According to r²SCAN+rVV10, the reaction Ni(tfac)* + Htfac(g) → Ni(tfac)2* + H* (on O) (tfac = trifluoroacetylacetonate) at a top Ni atom (originally bonded to 5 O) on clean NiO(100) (1.38 nm² slab cell) (remark: not checked against measurements; crowded by its periodic images) has a ΔE_uptake of the ligand of -1.61 eV.
According to RPBE on r²SCAN geometries, Ga in solid solution in molybdenum disilicide (No. 139) (rich limits from the elemental reference phases or the onset of spontaneous vacancy formation, neglecting secondary compound phases) (remark: not checked against measurements; may not be converged with the cell's size; this route is in doubt) has an activation energy for interstitial diffusion at equilibrium under Mo-rich conditions, referenced to the most stable site of 5.97 eV and an activation energy for interstitial diffusion at equilibrium under Si-rich conditions, referenced to the most stable site of 5.28 eV.
According to ωB97M-V//r²SCAN+rVV10, fluorinated α-Al2O3(0001) (5.1 nm⁻² terminal F, 5.1 nm⁻² bridging F) with adsorbed BCl3 (undissociated, 0.73 molecules/nm²) (remark: not checked against measurements; at best metastable, as a reacted form is lower in r2SCAN+rVV10) has an adsorption energy, negative when adsorption is favourable of -0.52 eV.
According to r²SCAN, Ba on Hf's site next to interstitial H in monoclinic HfO2 (P21/c) (net spin 1 μB at charge 0 and 0 μB at charge -1, in a metastable form at charge -1) (remark: one charge is never the lowest (negative U)) has a configuration coordinate displacement ΔQ for the 0/-1 transition of 5.00 amu^½ Å and a largest single-atom relaxation between charge states 0 and -1 of 0.30 angstrom.
According to r²SCAN+rVV10 on rev-vdW-DF2 geometries, an ordered monolayer of the carboxylic acid C9H18O2 (R-COOH → RCOO* + H*, R = octyl, H* on a surface anion) on clean RuO2(110) surface (Γ = 3.4 molecules nm⁻², 2/cell) (remark: not checked against measurements; r2SCAN+rVV10's magnetism here may be an artefact) has a φ (uncoated substrate) of 5.61 eV.
According to binary-encounter-Bethe (BEB) theory on G0W0 levels//ωB97X-D3(BJ), gaseous GaH2(OtBu) (name: (tert-butoxo)dihydridogallium) (remark: not checked against measurements) has an electron energy E_max at peak ionization cross section of 76 eV.
According to r²SCAN, an H atom (neighbours In at 1.88 Å (which has 4 O), In at 2.07 Å (5 O); nearest O at 2.60 and 2.75 Å) at an O vacancy holding one H (charge +1; as H on metal; the missing O was bonded to 4 In; nearest metals In at 2.0 Å, In at 2.2 Å, In at 2.4 Å, In at 2.6 Å and In at 3.3 Å) in amorphous indium gallium oxide with an atomic In:Ga ratio of 3:1 (remark: such values missed their lab check, which had only other elements; a learned potential made the glass) has a nuclear quadrupole coupling constant C_Q of ²H of 0.043 MHz and a ηQ of 0.27.
At the HSE06 (relaxed in HSE06) level, F on O's site in amorphous Ga2O3 (at an O site originally bonded to Ga at 1.86 Å, Ga at 1.86 Å, Ga at 1.91 Å) (remark: a learned potential made the glass; not checked against measurements; one site in one model) shows a Fermi level, counted upwards from the conduction band minimum, at which the ion takes two electrons and parts into a neutral O vacancy and a distant ion (charge +1) of -0.33 eV.
At the r²SCAN on rescaled PBEsol geometries level, an isolated [100] nanowire with a diameter of 1 nm, made of cobalt (No. 225) (26 atoms/cell, 300 K, I ∥ wire axis) (remark: not checked against measurements; a lower magnetic state may have been missed) shows a ballistic conductance of 10.3 G₀, a Sharvin conductance per unit area of 0.996 ×10¹⁵ S/m², a (G_bal/A)/(G_bal/A)_bulk of 0.791, a conductivity relative to bulk at the same constant relaxation time of 0.692 and a majority-spin fraction of the ballistic conductance of 51 %.
At the PBEsol + Kubo-Greenwood level, Mn randomly substituted for Mo in molybdenum (No. 229) (3.0 per 100 host sites, ferromagnetic initial configuration, static lattice, directionally averaged) (remark: functionals differ widely on it) shows a single-spin-channel residual resistivity ρ0 (spin parallel to the initial magnetisation) of 29 μΩ-cm and a residual electrical resistivity of the down-spin subband alone (initial moments taken as spin up) of 2.7 μΩ-cm.
According to r²SCAN with a full core hole, an O atom (neighbours Ga at 1.86 Å (which has 4 O), Ga at 1.88 Å (4 O), In at 2.08 Å (5 O); 1.87 Å from the defect) at an O vacancy (charge +2; the missing O was bonded to 3 In and 1 Ga; nearest metals Ga at 2.1 Å, In at 2.4 Å, In at 2.6 Å, Ga at 3.2 Å and In at 3.3 Å) in amorphous indium gallium oxide with an atomic In:Ga ratio of 2:1 (remark: such values missed their lab check; a learned potential made the glass) has an O K-edge NEXAFS onset shift referenced to the same atom without the defect of 0.43 eV and an O K-edge NEXAFS centroid shift referenced to the same atom without the defect of 0.07 eV.
At the ωB97M-V//r²SCAN+rVV10 level, the reaction AsH3(g) → AsH2* + H* (dissociative adsorption; AsH2 goes to the Al adatom and H to the N rest atom) at an adatom and the nearest rest atom (bare Al and bare N) on clean AlN(000-1)-(2×2) with Al adatoms (in-plane supercell area 1.00 nm²) (remark: not checked against measurements) shows an E_ads before reaction (negative = bound) of -0.90 eV and a reaction energy relative to the separated reactants of -3.23 eV.
At the rev-vdW-DF2 level, an ordered monolayer of the phosphonic acid C6H7O3P (R-PO(OH)2 → RPO3* + H2, R = phenyl) on bare Ir(111) (5.24 molecules per nm², 2 per cell) (remark: this kind of calculation missed its lab check) shows a monolayer thickness (top atom of the uncoated surface to top atom of the molecules, excluding H) of 7.1 angstrom.
At the r²SCAN on r²SCAN+rVV10 geometries level, a Cl atom (in ClHO2V; bonded to V) of the adsorbed product of the step O-VOCl2* + H2O → O-VOCl(OH)* + HCl (earlier: VOCl3 binds at O-H and loses Cl as HCl) on (101) surface of α-cristobalite SiO2 with a single-silanol density of 4.9 nm⁻² (θ = 0.61 nm⁻²) (remark: the product may have lower forms) shows a net Bader charge of the chlorine atom in the ground state of -0.49 e, a Bader charge on Cl in the core-hole state, including the charge of the hole of 0.14 e and a number of electrons gained by the adsorbate on core-hole formation from Bader analysis, which overestimates the charge transfer of 0.19.
According to optB86b-vdW on r²SCAN geometries, Fe diffusion via vacancies in trimolybdenum silicide (No. 223) (Mo-site species + V_Mo pair, chemical-potential range cut off by elemental precipitation or spontaneous vacancies, stability against other compounds not imposed) (remark: the same calculation in r2SCAN missed its lab check; an upper bound; diffusion in real samples may be far faster) has a Mo-rich activation energy for diffusion via equilibrium vacancies of 4.16 eV and a Si-rich activation energy for diffusion via equilibrium vacancies of 3.75 eV.
According to HSE, a substitutional Ca impurity at the Cd site in hexagonal cadmium selenide (Δμi = 0 for all elements, relative to the elemental phases) (remark: not checked against measurements) has an energy of defect formation with the Fermi level at the gap centre of -2.15 eV, a most stable charge state with the Fermi level at midgap of 0.00 e and a formation energy in the 0 charge state with the Fermi level at the valence band maximum of -2.15 eV.